DFT results

MoTa3C2 (P3m1), point defect v_Ta^{0} (site 2 of 3), 24 atoms per supercell, pure elements as reference | r2SCAN | formation energy 4.87 eV